Computed values

In4PAs2Sb (Pmm2) / GGA-PBE / lattice constant a 4.406 Å / lattice constant b 8.849 Å / lattice constant c 6.233 Å / density 5.207 g/cm³ / mean distance to the nearest neighbour 2.658 Å